Simulation summary

Task: estimate the r²SCAN+rVV10 result for the trigonal Te(101̄0)/orthorhombic PbCl₂(100) interface, lattice match 2.
Answer: work of separation 0.165 J/m², shortest distance across 3.35 Å and interface dipole -0.364 eV